First-principles data

RhHgPb4 [I422] by SCAN → density of states within about 0.2 eV of the Fermi energy 0.554 states/eV per atom
AuNiPdSn [P3m1] by GGA-PBEsol → density of states within about 0.2 eV of the Fermi energy 0.491 states/eV per atom